First-principles data

PBEsol+DMFT run on Ca2Cu3O5 in Cmmm, (100) surface, 3.8 Å thick layer finished: largest paramagnetic-state d-shell local moment at long times = 0.816 Bohr magnetons, max. instantaneous d moment = 0.932 Bohr magnetons
DFT (LDA) run on RbCrVCl6 in P312, (11-20) surface, 9.3 Å film (remark: doubtful: it includes the strain energy of another functional's geometry) finished: γ_surf = 0.44 J m⁻²